DFT results

[r²SCAN+rVV10] NbBiSn₂O₆ in R3, #146, isolated sheet, 2 layers thick: conduction-band effective mass = 1.26 mₑ